Simulation summary

Mg4CdSe5 (P3m1)
functional: r²SCAN's bands fitted to HSE06's (with spin-orbit coupling)
band gap of the bands used, in HSE06 with spin-orbit coupling: 2.49 eV

MgAl2Te4 (I-4)
functional: r²SCAN's bands fitted to HSE06's (with spin-orbit coupling)
band gap of the bands used, in HSE06 with spin-orbit coupling: 2.67 eV

Ga2Te2Se (Cc), temperature: 600, bands: hse06, carriers: electrons, doping: 19
functional: r²SCAN's bands fitted to HSE06's (with spin-orbit coupling)
band gap of the bands used, in HSE06 with spin-orbit coupling: 1.71 eV

Ga4Se3 (Pnnm), temperature: 300, bands: hse06, carriers: holes, doping: 19
functional: r²SCAN's bands fitted to HSE06's (with spin-orbit coupling)
band gap of the bands used, in HSE06 with spin-orbit coupling: 1.09 eV

inverse spinel SnZn2O4 (Imma, no. 74)
functional: r²SCAN's bands fitted to HSE06's (with spin-orbit coupling)
band gap of the bands used, in HSE06 with spin-orbit coupling: 2.85 eV

SnBaS3 (Pnma, no. 62)
functional: r²SCAN's bands fitted to HSE06's (with spin-orbit coupling)
band gap of the bands used, in HSE06 with spin-orbit coupling: 1.72 eV

BiAlTeO6 (P312)
functional: r²SCAN's bands fitted to HSE06's (with spin-orbit coupling)
band gap of the bands used, in HSE06 with spin-orbit coupling: 3.22 eV

Cd2MgSe2S (Cmc21, no. 36)
functional: r²SCAN's bands fitted to HSE06's (with spin-orbit coupling)
band gap of the bands used, in HSE06 with spin-orbit coupling: 2.37 eV

ScBi3O6 (R-3, no. 148)
functional: r²SCAN's bands fitted to HSE06's (with spin-orbit coupling)
band gap of the bands used, in HSE06 with spin-orbit coupling: 3.14 eV

chalcopyrite-type CuPN2
functional: r²SCAN's bands fitted to HSE06's (with spin-orbit coupling)
band gap of the bands used, in HSE06 with spin-orbit coupling: 3.32 eV

Zn4Se3S (I-42m, no. 121), temperature: 900, bands: hse06, carriers: electrons, doping: 19
functional: r²SCAN's bands fitted to HSE06's (with spin-orbit coupling)
band gap of the bands used, in HSE06 with spin-orbit coupling: 2.56 eV

TiGeTe4 (Cmc21, no. 36)
functional: r²SCAN's bands fitted to HSE06's (with spin-orbit coupling)
band gap of the bands used, in HSE06 with spin-orbit coupling: 0.44 eV

chalcopyrite MgGeP2
functional: r²SCAN's bands fitted to HSE06's (with spin-orbit coupling)
band gap of the bands used, in HSE06 with spin-orbit coupling: 2.10 eV

HgZn2Te3 (Cc)
functional: r²SCAN's bands fitted to HSE06's (with spin-orbit coupling)
band gap of the bands used, in HSE06 with spin-orbit coupling: 1.14 eV

Rb2GeS3 (C2/m, no. 12), temperature: 600, bands: hse06, carriers: holes, doping: 19
functional: r²SCAN's bands fitted to HSE06's (with spin-orbit coupling)
band gap of the bands used, in HSE06 with spin-orbit coupling: 3.44 eV

Mg4Se3S (R3m)
functional: r²SCAN's bands fitted to HSE06's (with spin-orbit coupling)
band gap of the bands used, in HSE06 with spin-orbit coupling: 3.56 eV

CuLa2CsSe4 (Cmcm, no. 63)
functional: r²SCAN's bands fitted to HSE06's (with spin-orbit coupling)
band gap of the bands used, in HSE06 with spin-orbit coupling: 1.81 eV

Zn2MgS3 (Cmc21, no. 36)
functional: r²SCAN's bands fitted to HSE06's (with spin-orbit coupling)
band gap of the bands used, in HSE06 with spin-orbit coupling: 3.86 eV

BeAl2S4 (I-4), temperature: 600, bands: hse06, carriers: holes, doping: 19
functional: r²SCAN's bands fitted to HSE06's (with spin-orbit coupling)
band gap of the bands used, in HSE06 with spin-orbit coupling: 3.93 eV

chalcopyrite LiInTe2 (I-42d)
functional: r²SCAN's bands fitted to HSE06's (with spin-orbit coupling)
band gap of the bands used, in HSE06 with spin-orbit coupling: 1.98 eV

SnHfS3 (Pnma, no. 62)
functional: r²SCAN's bands fitted to HSE06's (with spin-orbit coupling)
band gap of the bands used, in HSE06 with spin-orbit coupling: 1.41 eV

Ga2Ru (Fddd, no. 70), temperature: 600, bands: hse06, carriers: holes, doping: 19
functional: r²SCAN's bands fitted to HSE06's (with spin-orbit coupling)
band gap of the bands used, in HSE06 with spin-orbit coupling: 0.60 eV

NaTl3Te2 (C2/m)
functional: r²SCAN's bands fitted to HSE06's (with spin-orbit coupling)
band gap of the bands used, in HSE06 with spin-orbit coupling: 0.68 eV

RhSbSe (P213)
functional: r²SCAN's bands fitted to HSE06's (with spin-orbit coupling)
band gap of the bands used, in HSE06 with spin-orbit coupling: 1.13 eV

ScAgSe2 (P212121, no. 19)
functional: r²SCAN's bands fitted to HSE06's (with spin-orbit coupling)
band gap of the bands used, in HSE06 with spin-orbit coupling: 1.72 eV

Be2Ge2AsP3 (C2, no. 5)
functional: r²SCAN's bands fitted to HSE06's (with spin-orbit coupling)
band gap of the bands used, in HSE06 with spin-orbit coupling: 1.42 eV

AlY3S6 (Cmc21, no. 36)
functional: r²SCAN's bands fitted to HSE06's (with spin-orbit coupling)
band gap of the bands used, in HSE06 with spin-orbit coupling: 3.18 eV

MgP2 (I4122, no. 98)
functional: r²SCAN's bands fitted to HSE06's (with spin-orbit coupling)
band gap of the bands used, in HSE06 with spin-orbit coupling: 1.98 eV

Zn4CdSe5 (I-4, no. 82), temperature: 900, bands: hse06, carriers: electrons, doping: 19
functional: r²SCAN's bands fitted to HSE06's (with spin-orbit coupling)
band gap of the bands used, in HSE06 with spin-orbit coupling: 2.04 eV

HgMgSi2P4 (I-4, no. 82)
functional: r²SCAN's bands fitted to HSE06's (with spin-orbit coupling)
band gap of the bands used, in HSE06 with spin-orbit coupling: 2.19 eV

stannite-type ZnCu2GeS4
functional: r²SCAN's bands fitted to HSE06's (with spin-orbit coupling)
band gap of the bands used, in HSE06 with spin-orbit coupling: 1.66 eV

InGeSe (R-3m, no. 166), temperature: 600, bands: hse06, carriers: holes, doping: 19
functional: r²SCAN's bands fitted to HSE06's (with spin-orbit coupling)
band gap of the bands used, in HSE06 with spin-orbit coupling: 0.76 eV